Simulation summary

Within r2SCAN with HSE06 band edges, N_Se in Cu₂HgGeSeS₃ (Cm) (at the allowed chemical potentials that minimize its formation energy) is found to have a formation energy with the Fermi level at midgap of 2.82 eV. Hᵢ in MgTe₂O₅ (Pbcn) (at the allowed chemical potentials that minimize its formation energy) was studied in r2SCAN with HSE06 band edges (remark: further charges may be stable), where its formation energy with the Fermi level at midgap equals 1.12 eV.